Computed values

| Crystal | Symmetry | System | Theory | Remark | Result |
|---|---|---|---|---|---|
| IrCu8 | I4/mmm | - | r²SCAN | - | field gradient Vzz (Ir) 3.65 ×10²¹ V/m²; field gradient's asymmetry (Ir) 0.00; quadrupole coupling size (Ir) 72.1 MHz; highest NQR line (Ir) 36.0 MHz |
| α-PbO | - | lanthanum dopant on a lead site (La_Pb), in the growth that favours it most | r2SCAN+rVV10 with HSE06 band edges | further charges may be stable | formation energy with Fermi level at valence band top (charge +1) 0.24 eV |
| inverse spinel MgIn2O4 | Imma | - | r²SCAN | - | hole polaron mass 7.5 m_e |
| La2Pd4GaSb3 | P-4m2 | - | r²SCAN | - | shear modulus 27.2 GPa; Young's modulus 74.9 GPa; universal anisotropy index 0.31 |
| Mn3AlO6 | P-1 | - | r2SCAN+U | - | formation energy -2.3 eV per atom |
| SrIr2GeSi | I4mm | - | r²SCAN | - | quadrupole coupling size (Ir) 100 MHz; highest NQR line (Ir) 51.7 MHz |
| SrPdAsO6 | P312 | - | HSE | - | sizes of the largest moments within atomic spheres (Pd) 0.25 μB; sizes of the largest moments within atomic spheres (O) 0.23 μB |
| CaIrO3 | P6_322 | - | r²SCAN | - | field gradient Vzz (Ir) 24.4 ×10²¹ V/m²; field gradient's asymmetry (Ir) 0.00 |
| MgCrP2O7 | P-1 | - | r2SCAN + spin-orbit coupling | - | orbital moments (spins along [−0.66 −0.08 1], Cr) -0.033 μB; orbital moments (spins along [−0.04 1 0.04], Cr) -0.011 μB |
| SnIrS | P2_1/c | - | r²SCAN | - | field gradient Vzz (Ir) 17.7 ×10²¹ V/m²; field gradient's asymmetry (Ir) 0.35; quadrupole coupling size (Ir) 350 MHz; highest NQR line (Ir) 179 MHz |
| Ca6InO8 | Fm-3m | - | r²SCAN | - | spin wave stiffness 615 meV Å²; exchange stiffness 1.1 pJ/m |
| Li4FeN2 | P-1 | - | r²SCAN | - | distance to the next valence band of its spin 0.01 eV |
| Sm2RuGe2 | C2/m | - | r²SCAN | - | energy above hull 16 meV/atom |
| Na6AuF12 | P-1 | 197Au Mössbauer spectroscopy | r²SCAN | - | quadrupole splitting (Au) -0.11 mm/s; field gradient Vzz (Au) -1.01 ×10²¹ V/m²; field gradient's asymmetry (Au) 0.57 |
| PdSe(110) with a Ca2GeO4(100) overlayer | - | - | r2SCAN+rVV10 with HSE06 band edges | - | valence offset (film less substrate) -0.52 eV; conduction offset (film less substrate) 4.04 eV |
| PtAu2Sn6 | P-31m | 197Au Mössbauer spectroscopy | r²SCAN | - | quadrupole splitting (Au) -0.41 mm/s; field gradient Vzz (Au) -3.90 ×10²¹ V/m²; field gradient's asymmetry (Au) 0.00 |
| Cr6GaAs | R-3 | - | r2SCAN + spin-orbit coupling | - | orbital moments (spins along c, Cr) -0.008 μB; orbital moments (spins along a, Cr) -0.010 μB |
| Ba12Pd5Au | C2/m | - | r2SCAN+rVV10 | - | field gradient Vzz (Au) -2.58 ×10²¹ V/m²; field gradient's asymmetry (Au) 0.02; quadrupole coupling size (Au) 34.1 MHz; highest NQR line (Au) 17.1 MHz |
| ScFeOs | Imma | 189Os Mössbauer spectroscopy | r²SCAN | - | quadrupole coupling (Os) -13.00 mm/s; field gradient Vzz (Os) -18.3 ×10²¹ V/m²; field gradient's asymmetry (Os) 0.32 |
| ScCo6Si4 | P-6m2 | - | r2SCAN + spin-orbit coupling | - | magnetic anisotropy constant 0.014 MJ/m³; magnetic anisotropy energy 0.0038 meV per magnetic atom |
| La2Au6Sn | P-3m1 | - | r²SCAN | - | field gradient Vzz (Au) -9.00 ×10²¹ V/m²; field gradient's asymmetry (Au) 0.41 |
| Pb2IrBr8 | P-1 | - | r2SCAN+rVV10 shifted to the HSE06 gap | - | direct absorption at 589 nm 5.5 per μm |
| LaMn2Si | R3m | - | r2SCAN + spin-orbit coupling | - | orbital moments (spins along c, La) -0.008 μB; orbital moments (spins along a, La) -0.002 μB |
| 2D heterostructure BiClTe/HfS3 | - | - | r2SCAN+rVV10 | - | interface dipole 0.034 eV |